Heusler Rh2CuSn [Fm-3m] by DFT-r2SCAN (remark: not checked against measurements) → share of the Fermi surface area (closed hole pockets) 100 %
orthorhombic scandium ruthenium silicide ScRuSi [Pnma] by DFT-r2SCAN (remark: not checked against measurements) → share of the Fermi surface area (open sheets) 100 %
SrPt3Al2 [P6/mmm] by DFT-r2SCAN (remark: not checked against measurements; the lattice has imaginary phonons at 295 K in one or more functionals) → share of the Fermi surface area (open sheets) 80 %, share of the Fermi surface area (closed electron pockets) 19 %
RhBe [Pm-3m] by DFT-r2SCAN (remark: not checked against measurements) → share of the Fermi surface area (closed hole pockets) 99 %
L12-ordered CuAu₃ by DFT-r2SCAN (remark: not checked against measurements) → share of the Fermi surface area (open sheets) 56 %, share of the Fermi surface area (closed hole pockets) 44 %
Al by DFT-r2SCAN (remark: not checked against measurements) → share of the Fermi surface area (closed hole pockets) 87 %, share of the Fermi surface area (closed electron pockets) 13 %
LiPd2Sn [Fm-3m] by DFT-r2SCAN (remark: not checked against measurements; the lattice has imaginary phonons at 295 K in one or more functionals) → share of the Fermi surface area (open sheets) 79 %, share of the Fermi surface area (closed hole pockets) 21 %
hexagonal close-packed Ti by DFT-r2SCAN (remark: not checked against measurements; the lattice has imaginary phonons at 295 K in one or more functionals) → share of the Fermi surface area (closed hole pockets) 43 %, share of the Fermi surface area (closed electron pockets) 57 %
rhombohedral calcium palladium germanide Ca₂Pd₃Ge [R3̄m] by DFT-r2SCAN (remark: not checked against measurements) → share of the Fermi surface area (closed hole pockets) 40 %, share of the Fermi surface area (closed electron pockets) 60 %
D8m Mo₅Si₃ by DFT-r2SCAN (remark: not checked against measurements) → share of the Fermi surface area (open sheets) 45 %, share of the Fermi surface area (closed hole pockets) 39 %, share of the Fermi surface area (closed electron pockets) 16 %
rhombohedral magnesium nickel silicide Mg₂Ni₃Si [R3̄m] by DFT-r2SCAN (remark: not checked against measurements) → share of the Fermi surface area (open sheets) 47 %, share of the Fermi surface area (closed electron pockets) 51 %, share of the Fermi surface area (closed hole pockets) 2 %
AlB2-type VB₂ by DFT-r2SCAN (remark: not checked against measurements) → share of the Fermi surface area (open sheets) 89 %, share of the Fermi surface area (closed electron pockets) 11 %
cubic Li₂IrIn intermetallic [F4̄3m] by DFT-r2SCAN (remark: not checked against measurements) → share of the Fermi surface area (open sheets) 53 %, share of the Fermi surface area (closed hole pockets) 37 %, share of the Fermi surface area (closed electron pockets) 11 %
PtCd [P4/mmm] by DFT-r2SCAN (remark: not checked against measurements) → share of the Fermi surface area (open sheets) 100 %
hexagonal lithium carbide LiC₆ [P6/mmm] by DFT-r2SCAN (remark: not checked against measurements) → share of the Fermi surface area (open sheets) 100 %
tetragonal magnesium palladium phosphide MgPd₅P [P4/mmm] by DFT-r2SCAN (remark: not checked against measurements) → share of the Fermi surface area (open sheets) 78 %, share of the Fermi surface area (closed electron pockets) 4 %, share of the Fermi surface area (closed hole pockets) 18 %